Task: estimate the GW (G₀W₀@HSE06) result for Hf3ZrO8 [Amm2] (under biaxial strain of +3% in the (001) plane, other dimensions fixed).
Answer: calculated band gap 6.08 eV

Task: estimate the DFT-PBEsol result for Mg4ZrAg5 [P4/mmm] (-1% biaxial strain in the (110) plane).
Answer: calculated band gap 0.00 eV

Q: What does HSE12 give for Sn2HfGeO6 [R3]?
A: The calculated band gap is 3.10 eV.

Task: estimate the r2SCAN+D3(BJ)-ATM+SOC result for NbW4 [I4/m].
Answer: calculated band gap 0.00 eV

Q: What does GW (G₀W₀@PBEsol) give for B2 PdAl [Pm-3m] (+0.8% isotropic strain within the (001) plane)?
A: The calculated band gap is 0.00 eV.

Q: What does DFT-HSE06 give for Ba3In2As2P2 [Cm] (-1.5% isotropic strain within the (001) plane)?
A: The calculated band gap is 0.73 eV.

Task: estimate the DFT (LDA) result for LiCu2AgZrSe4 [P-42m] (applied [001]–[100] shear of +1.5%).
Answer: calculated band gap 1.13 eV

Q: What does DFT-HSE06 give for Sn2CrTe2F2 [P-4m2] (remark: not the ground state)?
A: The calculated band gap is 0.00 eV.